DFT results

CoCd (P6/mmm), spins 120° order / BLYP / magnetization M 0.00 μB per atom
Ti$_2$Cu$_3$ (I4/mmm), +1% biaxial strain in the (001) plane / vdW-DF-cx (remark: doubtful: the smearing may have much effect on the result) / magnetization M 0.00 μB per atom